When tetragonal intermetallic Co₂FeSn in P4/mmm is calculated with BLYP, the E_f is 0.2 eV per atom.

We ran optB88-vdW on triclinic Ag₂Cd₂K₂SSe₃ in P1 and found that its E_f is -0.7 eV per atom.

We ran r²SCAN on monoclinic As₃CdGeIn₂Sb in Cm and found that its E_f is -0.2 eV per atom.

We ran r²SCAN+SOC on monoclinic AsGaIn₃PSb₂ in Cm and found that its E_f is -0.3 eV per atom.